At the r²SCAN level, a Ga atom (bonded to 4 O; 3.43 Å from the defect) at an O vacancy (charge 0; the missing O was bonded to 2 Ga and 2 Zn; nearest metals Ga at 1.6 Å, Ga at 1.8 Å, Zn at 2.5 Å, Zn at 2.6 Å and Zn at 2.8 Å) in amorphous Ga-Zn oxide (Ga:Zn = 2:1) (remark: not checked against measurements; a learned potential made the glass; with the core hole its sign may differ) shows a ΔE<sub>B</sub>(Ga 1s, initial state) with respect to the pristine-film Ga average of 0.00 eV and an initial-state Ga 1s core-level binding energy shift relative to the same atom in the defect-free structure of 0.32 eV. At the r²SCAN level, a Ga atom (bonded to 4 O; 3.83 Å from the defect) at an O vacancy holding two H (charge +2; as one H on metal and a hydroxyl; the missing O was bonded to 2 In and 2 Ga; nearest metals Ga at 1.9 Å, Ga at 2.4 Å, In at 2.5 Å, In at 3.0 Å and In at 3.4 Å) in a-In–Ga–Zn–O with cation ratio In:Ga:Zn = 2:3:1 (remark: not checked against measurements; a learned potential made the glass; without the cell's charged background, about 0.2 eV higher per unit of positive charge; with the core hole its sign may differ) shows a ΔE<sub>B</sub>(Ga 1s, initial state) with respect to the pristine-film Ga average of 0.45 eV and an initial-state Ga 1s core-level binding energy shift relative to the same atom in the defect-free structure of 0.14 eV. At the r²SCAN level, a Ga atom (bonded to 4 O; 3.90 Å from the defect) at interstitial H (charge -1; as a hydroxyl; nearest metals Ga at 2.4 Å, In at 2.6 Å, Ga at 2.8 Å, In at 3.0 Å and In at 3.1 Å) in amorphous ternary oxide containing indium and gallium in a mole ratio of 2 to 1 (remark: not checked against measurements; a learned potential made the glass; metals trap two of the electrons, and in HSE06 such forms are almost never as stable as charge +1; without the cell's charged background, about 0.2 eV higher per unit of positive charge; with the core hole its sign may differ) shows a ΔE<sub>B</sub>(Ga 1s, initial state) with respect to the pristine-film Ga average of -0.28 eV and an initial-state Ga 1s core-level binding energy shift relative to the same atom in the defect-free structure of -0.11 eV. According to r²SCAN, a Ga atom (bonded to 4 O; 3.39 Å from the defect) (the lower in shift of 2 such) at interstitial H (charge -1; as a hydroxyl; nearest metals Ga at 2.4 Å, Ga at 2.6 Å, Ga at 3.0 Å, Ga at 3.4 Å and Ga at 3.4 Å) in Ga<sub>2</sub>O<sub>3</sub> in the amorphous phase (remark: not checked against measurements; a learned potential made the glass; metals trap two of the electrons; includes a lasting rearrangement of the glass; without the cell's charged background, about 0.2 eV higher per unit of positive charge; with the core hole its sign may differ) has a ΔE<sub>B</sub>(Ga 1s, initial state) with respect to the pristine-film Ga average of -0.11 eV and an initial-state Ga 1s core-level binding energy shift relative to the same atom in the defect-free structure of -0.02 eV. At the r²SCAN level, a Ga atom (bonded to 4 O; 3.68 Å from the defect) at an O vacancy (charge +2; the missing O was bonded to 1 In and 2 Ga; nearest metals Ga at 2.4 Å, Ga at 2.6 Å, In at 2.6 Å, In at 3.0 Å and Ga at 3.1 Å) in amorphous ternary oxide containing indium and gallium in a mole ratio of 1 to 5 (remark: not checked against measurements; a learned potential made the glass; includes a lasting rearrangement of the glass; without the cell's charged background, about 0.2 eV higher per unit of positive charge; with the core hole its sign may differ) shows a ΔE<sub>B</sub>(Ga 1s, initial state) with respect to the pristine-film Ga average of -0.03 eV and an initial-state Ga 1s core-level binding energy shift relative to the same atom in the defect-free structure of -0.24 eV.